CCCHCCHO adsorbed on Cu(111)
functional: rev-vdW-DF2
remark: this method missed its lab check
E_f [CH4(g)/H2O(g)/H2(g) reference]: 8.55 eV